Computed values

Crystal & System & Functional & Remark & Result \\
\hline
α-quartz SiO2(0001) with 9.7 geminal silanols per nm² & reaction O-H* + HfCl4 → O-HfCl3* + HCl (first ligand exchange), 1.44 nm² supercell & transition-state theory on ωB97M-V//r2SCAN+rVV10 & r2SCAN+rVV10 missed its lab check on barriers; a higher saddle may lie on the way; the products lie above the transition state & decadic logarithm of the rate per available site in 1/s, from the gas phase over the barrier, at 1 Torr and 300 °C 3.9; decadic logarithm of the rate per available site in 1/s, from the gas phase over the barrier, at 1 Torr and 400 °C 3.4; log10 of the surface reaction rate constant in s⁻¹, starting from the adsorbed state, at 100 °C 1.4; log10 of the surface reaction rate constant in s⁻¹, starting from the adsorbed state, at 200 °C 3.7; log10 of the surface reaction rate constant in s⁻¹, starting from the adsorbed state, at 300 °C 5.3; log10 of the surface reaction rate constant in s⁻¹, starting from the adsorbed state, at 400 °C 6.3 \\
gas-phase dissociation Rh(acac)(chd) → Rh(chd) + acac & acac: acetylacetonato, chd: 1,3-cyclohexadiene & PBE0-D3(BJ)//ωB97X-D3(BJ) & not checked against measurements & BDE at 0 K 4.46 eV \\